* rhombohedral Ga2InO6Sc (space group R3): PBEsol energy relative to the composition-weighted average of ScIn3O6 and ScGa3O6 in their R3 forms 7.703 meV/atom